First-principles data

* amorphous Si3N4 with 4.3×10¹⁴ cm⁻² NH2 and 4.3×10¹⁴ cm⁻² NH, reaction [C5H7O2]* + HfCp2Me2 → Me* + [C5H7O2]Hf(C5H5)2Me (HfCp2Me2 = bis(cyclopentadienyl)dimethylhafnium) at a full inhibitor layer of acetylacetone (enol) (bound by Hacac + NH2* → C5H7O2* + NH3; 3.4 per nm²), less one molecule per cell,, 1.16 nm² cell: ωB97M-V//r2SCAN+rVV10 (remark: not checked against measurements; from a constrained structure, not a true saddle; its edge-sharing tetrahedra may be unusually reactive; one patch of a glass that a learned potential made; the slab has a lower form) ΔE_TS (vs. separated reactants) 3.67 eV, E_a from the adsorbed state 4.61 eV
* amorphous SiO2 surface with an OH density of 4.1 nm⁻², reaction [C2H3O2]* + Ru(chd)(CO)3 → [C2H3O2]Ru(chd)(CO)2* + CO (Ru(chd)(CO)3 = tricarbonyl(1,3-cyclohexadiene)ruthenium) at a full inhibitor layer of acetic acid (bound by AcOH + OH* → C2H3O2* + H2O; 3.4 per nm²), 1.45 nm² cell: r2SCAN+rVV10 (remark: not checked against measurements; from a constrained structure, not a true saddle; one patch of a glass that a learned potential made; the slab has a lower form) ΔE_TS (vs. separated reactants) 1.01 eV, E_a from the adsorbed state 1.75 eV
* amorphous HfO2 with 6.7 OH per nm², reaction Hf(NMe2)4 → HfC8H24N4(H)* (in which the surface's O-H bond parts, with what it took from the surface in brackets; Hf(NMe2)4 = tetrakis(dimethylamido)hafnium) at a full inhibitor layer of aniline (bound by aniline + OH* → C6H6N* + H2O; 4.2 per nm²), less one molecule per cell,, 1.19 nm² cell: ωB97M-V//r2SCAN+rVV10 (remark: not checked against measurements; from a constrained structure, not a true saddle; one patch of a glass that a learned potential made) ΔE_TS (vs. separated reactants) -0.96 eV, E_a from the adsorbed state 0.14 eV, change in transition-state energy on inhibition, inhibited minus uninhibited, most favourable site on each surface 1.69 eV
* amorphous Al2O3 surface with an OH density of 7.2 nm⁻², etch step *Al + *OH + HF(g) + HF(g) → *Al-F + HF(g) + H2O(g) (HF turning OH into H2O, with a second HF as the proton's relay), 1.11 nm² cell: RPBE//r2SCAN+rVV10 (remark: not checked against measurements; one patch of a glass that a learned potential made; the surface is metastable, as it has a lower form) apparent activation barrier relative to the separated reactants -0.62 eV, reverse barrier from the adsorbed products 0.37 eV, effective barrier including desorption, defined as the largest rise from any state to a later state 0.45 eV
* bare Ru(0001) surface, reaction [C4H7O]* + Ru(tmm)(CO)3 → [C4H7O]Ru(tmm)(CO)2* + CO (Ru(tmm)(CO)3 = tricarbonyl(trimethylenemethane)ruthenium) at a full inhibitor layer of butanal (bound by butanal → C4H7O* + ½ H2; 3.8 per nm²), less one molecule per cell,, 1.57 nm² cell: optB88-vdW//r2SCAN+rVV10 (remark: not checked against measurements; from a constrained structure, not a true saddle) ΔE_TS (vs. separated reactants) -0.45 eV
* bare Cu(111) surface, reaction [C6H5S]* + HfCp(NMe2)3 → NMe2* + [C6H5S]Hf(C5H5)(NMe2)2 (HfCp(NMe2)3 = (cyclopentadienyl)tris(dimethylamido)hafnium) at a full inhibitor layer of benzenethiol (bound by PhSH → C6H5S* + ½ H2; 5.4 per nm²), less one molecule per cell,, 1.48 nm² cell: r2SCAN+rVV10 (remark: not checked against measurements; a higher saddle may lie on the way; a surface atom is drawn up, over an unknown barrier; an inhibitor lifts off the surface, over an unknown barrier; from a constrained structure, not a true saddle) ΔE_TS (vs. separated reactants) 1.57 eV, E_a from the adsorbed state 2.26 eV
* TiN(100) (clean surface), reaction MoCl5 → MoCl4* + Cl* at a full inhibitor layer of butylamine (bound by BuNH2 → C4H10N* + ½ H2; 5.6 per nm²), 1.78 nm² cell: optB88-vdW//r2SCAN+rVV10 (remark: not checked against measurements; from a constrained structure, not a true saddle) ΔE_TS (vs. separated reactants) -0.87 eV, change in transition-state energy on inhibition, inhibited minus uninhibited, most favourable site on each surface 4.19 eV
* bare Mo(110) surface, reaction Ru(tmm)(CO)3 → C7H5O3Ru* + H* (by C-H scission; Ru(tmm)(CO)3 = tricarbonyl(trimethylenemethane)ruthenium) at a full inhibitor layer of (dimethylamino)trimethylsilane (bound by SiMe3(NMe2) → SiC5H14N* + ½ H2; 2.0 per nm²), 1.54 nm² cell: optB88-vdW//r2SCAN+rVV10 (remark: not checked against measurements; the top may be a constrained point on the way into the layer) ΔE_TS (vs. separated reactants) 0.20 eV, change in transition-state energy on inhibition, inhibited minus uninhibited, most favourable site on each surface 4.48 eV
* bare W(110) surface, reaction AcOH → OAc* + H* (by O-H scission; AcOH = acetic acid), 1.13 nm² cell: rev-vdW-DF2//r2SCAN+rVV10 (remark: r2SCAN+rVV10 missed its lab check on barriers) ΔE_TS (vs. separated reactants) -0.96 eV